Simulation summary

r2SCAN gives Zr4C3N in R-3m, rhombohedral a net magnetic moment μ of 0.00 Bohr magnetons per atom.
RPBE gives the (130) surface of CuCo2O3 in Immm (remark: relaxed again into space group C2/m) an adsorption energy of atomic hydrogen at the GGA-RPBE level of -0.52 eV.
r2SCAN gives MgAl2SiP4 in Pmn21, orthorhombic a B_0 of 85 GPa.
a learned potential, on slabs that it relaxed and DFT didn't predicts that NaZnSiO2(BO3) in I4, tetragonal has a Wulff-averaged surface energy from slabs optimized by a machine learning interatomic potential without DFT relaxation of 0.60 J m-2, a fractional contribution of the dominant facet family to the Wulff surface area, using MLFF-relaxed rather than DFT-relaxed slabs of 76 %, a flatness of the equilibrium crystal shape from slabs relaxed with a machine-learning potential rather than DFT of 1, an elongation of the equilibrium crystal shape from slabs relaxed with a machine-learned potential rather than DFT of 2.29 and an ECS sphericity from MLFF-relaxed slabs without DFT relaxation of 0.80.
r2SCAN gives the (110) face of AlW2O6 (aluminum tungsten oxide) in P42/mnm, tetragonal a vacuum work function of 4.14 eV.
r2SCAN gives Hf13C8P3S3 in P3m1, trigonal a ΔE_f of -1.27 eV atom⁻¹.
r2SCAN gives Cu3GaAl8O15 (copper gallium aluminum oxide) in Cm, monoclinic a ΔE_f of -2.70 eV atom⁻¹.
r2SCAN gives LiAl2SiB3O10 in P-1, triclinic a density of 3.54 g/cm^3, an energy relative to competing phases of 114 meV atom⁻¹ and a cohesive energy of 6.33 eV atom⁻¹.
HSE06 predicts that Ba4Pt2HfTiO12 in R3m, rhombohedral has a calculated bandgap energy of 4.01 eV.
r2SCAN predicts that HfTaN2 (hafnium tantalum nitride) in Pbcm, orthorhombic has a calculated bandgap energy of 0.00 eV.
r2SCAN predicts that La3CuSnSe3 (lanthanum copper tin selenide) in Cc, monoclinic has an average volume per atom of 26.1 Å³/atom.
r2SCAN predicts that Sn7Nb4O24 (tin niobium oxide) in P2/m, monoclinic has a density of 6.11 g/cm^3, an energy relative to competing phases of 51 meV atom⁻¹ and a cohesive energy of 5.56 eV atom⁻¹.
r2SCAN+U predicts that Al3VO6 in R32 has a maximum local magnetic moment of 1.53 Bohr magnetons, a magnetization of 0.00 T and an energy by which FM order is favored over the best competing order of -2 meV per magnetic atom.
r2SCAN gives Nb2InC MAX phase in P63/mmc, hexagonal a B_0 of 169 GPa.
r2SCAN+rVV10 gives Sb2(SeO6)(SO4)2 in R-3, rhombohedral an average volume per atom of 11.5 Å³/atom.
r2SCAN gives BeP2 (beryllium phosphide) in C2/c, monoclinic an average volume per atom of 15.8 Å³/atom.
the study of doping limits (r2SCAN, against HSE06's band edges) predicts that Ca12PbO13 (calcium lead oxide) in I4/m, tetragonal has a p-type dopability limit above the valence band edge of -0.07 eV and an n-type Fermi-level limit below E_C of 2.27 eV.
RPA, on RPBE's structures gives the (001) face of Pa-Pd-Ga compound PaPdGa5 in P4/mmm, tetragonal (sites: 2) a CO adsorption energy E_ads calculated within the random-phase approximation (RPA) of -0.69 eV.
HSE06 gives FrRbS (francium rubidium sulfide) in R-3m, rhombohedral a calculated smallest direct gap of 2.84 eV and a calculated electronic band gap E_g with SOC included of 2.50 eV.
the study of a defect in HSE06 (with r2SCAN's lattice and size correction) gives F on O's site in perovskite YGaO3 in Pnma an E_C − E_D of the dopant (HSE06) of 0.21 eV, a HSE06 defect acceptor level above the VBM of 5.58 eV and a HSE06-calculated depth ΔE of the deepest defect level from the closer of E_c and E_v of 0.21 eV.
r2SCAN predicts that Ba4CaGa2Sb (barium calcium gallium antimonide) in I4/mcm, tetragonal has a ΔE_f of -0.66 eV atom⁻¹.
r2SCAN gives NaCrSnO4 (sodium chromium tin oxide) in Pmc21, orthorhombic (elements: metals) a minimum site-exchange energy of two unlike atoms of 0.04 eV.
r2SCAN+rVV10 gives NaLiMg4Ga2Te8 in P-42m an average volume per atom of 32.6 Å³/atom.
r2SCAN predicts that the (110) face of GaVO4 (gallium vanadium oxide) in Cmcm, orthorhombic (on: cation) (remark: with the H2O split) has an energy change upon H2O adsorption on a metal or metalloid ion of -2.47 eV.
r2SCAN predicts that the Tm-Mg-Au compound TmMgAu2 in Fm-3m, cubic has a B_0 of 99 GPa.
r2SCAN gives ThRhAsO in P4/nmm, tetragonal a ΔE_f of -2.18 eV atom⁻¹.
r2SCAN predicts that Au2Ti4N3 (gold titanium nitride) in P-3m1, trigonal has an average volume per atom of 12.1 Å³/atom.
the study of a defect in HSE06 (with r2SCAN's lattice and size correction) gives tantalum incorporated on the hafnium sublattice (TaHf) in Ag2BeHfTe4 (silver beryllium hafnium telluride) in P-42m, tetragonal a HSE06 tantalum donor ionization energy of 0.74 eV and a HSE06-calculated depth ΔE of the deepest defect level from the closer of E_c and E_v of 0.74 eV.
DFT (r2SCAN) gives MnTiO4 (manganese titanium oxide) in P-421m, tetragonal (start: r²SCAN) a r2SCAN mean-field band gap underlying one-shot GW of 1.22 eV.
r2SCAN gives a neutral missing gallium atom (VGa) in CaGaN (calcium gallium nitride) in P4/nmm, tetragonal a ΔM_tot per vacancy of 0.00 Bohr magnetons.
r2SCAN+rVV10 predicts that RbNa2Al4Hf6N13 in P-3m1, trigonal has a calculated bandgap energy of 1.61 eV.
r2SCAN predicts that the (11-22) face of TiS (titanium sulfide) in P-6m2, hexagonal has a vacuum work function of 3.08 eV.